Computed values

We ran DFT-HSE06 on Si_C near the nitrided SiO2/4H-SiC(11-20) interface (4-fold Si-coordinated site in 4H-SiC, 6.8 Å away from interface 2) (remark: one site in one model; one charge is only metastable; this method missed its lab check) and found that its vertical level above valence band of 4H-SiC (charge +2 to +1) is 0.21 eV, its relaxation energy after the vertical transition (charge +2 to +1) is 0.34 eV, its vertical level above valence band of 4H-SiC (charge +1 to +2) is -0.40 eV, its relaxation energy after the vertical transition (charge +1 to +2) is 0.28 eV and its mass-weighted displacement ΔQ between the charge states (+2/+1) is 1.1 amu^½ Å.